Calculated properties

With hybrid DFT (HSE06), we obtain for AuOBr (C2/c, No. 15) a calculated Eg (direct) of 0.92 eV.

Calculations on cesium aluminum molybdate (P-3, No. 147) with DFT (r2SCAN) yield a mass density of 3.75 g/cm^3 and an E_coh per atom of 5.64 eV/atom.

With DFT (r2SCAN), we obtain for LiCa2Ta3O10 (I-4m2, No. 119) a formation energy from the elements of -3.13 eV/atom.

With DFT (r2SCAN), we obtain for ZnGa2TiN4 (Pmn2_1, No. 31) an electronic contribution to the dielectric constant from r2SCAN of 6.26.

Calculations on ZnSi2O5 (Cmme) with DFT (r2SCAN) yield a mass density of 2.85 g/cm^3 and an E_coh per atom of 5.78 eV/atom.

With anisotropic Eliashberg theory in r2SCAN, we obtain for Pt5InSi (P4/mmm, No. 123) an anisotropic Eliashberg Tc (r2SCAN) of 0.0 K.

With DFT (PBEsol), we obtain for Os2VGa (Fm-3m, No. 225) an intrinsic (phonon-limited) resistivity along the easy transport direction at 300 K of 25.41 μΩ·cm, a ρ_max/ρ_min over crystal directions of 1.00, a phonon contribution to the electrical resistivity at 77 K (Ziman formula) of 3.86 μΩ·cm, a relative temperature coefficient of the electron-phonon resistivity, d(ln ρ)/dT, at 300 K of 0.36 % per K, an electron momentum relaxation time at 300 K (Drude model) of 16.9 fs and a ħω_p (PBEsol) of 3.38 eV.

With DFT (r2SCAN), we obtain for Al4CS4 (I-4, No. 82) a volume per atom of 18.4 Å3/atom.